IrPtSi2 (P2_1/m, monoclinic), (001) plane strained biaxially by -0.75%
functional: DFT-PBE
calculated band gap: 0.00 eV

lithium vanadium disulfide (C2/m, monoclinic)
functional: PET-OMat-S (machine-learned potential)
formation energy: -1.10 eV per atom

Ba2HfPbO6 (P4/mmm, tetragonal), (001) plane strained biaxially by +2%
functional: PET-MAD-S 1.6+D3(BJ) (machine-learned potential)
volume: 15.5 Å³ per atom

tin(IV) sulfide, atomically thin sheet, +1.5% equibiaxial in-plane strain
functional: rSCAN
mean electron effective mass: 0.39 electron masses